Compound  System  Method  Remark  Adsorption energy (negative if bound) [eV]
Hf(MeCp)2Me(OMe) adsorbed on hydroxylated α-Al2O3(0001), with 15.3 bridging OH per nm²  coverage 0.73 per nm², intact  rev-vdW-DF2//r²SCAN+rVV10  not checked against measurements  -0.88
N2 adsorbed on TiN(111), with a full layer of NH in the places of the next N  coverage 1.08 per nm², intact  vdW-DF2  not checked against measurements; an idealized termination  -0.13